gas-phase reaction Mg(acac)2(PH3) → Mg(acac)2 + PH3, acac: acetylacetonato; PBE0-D3(BJ) (remark: a ligand is only loosely held); reactant Mg-P distance to the leaving group 3.264 Å; total Wiberg-Mayer bond index to the leaving ligand 0.05; q_Bader(leaving ligand) in the reactant 0.02 e; De to unrelaxed fragments 20 kJ mol⁻¹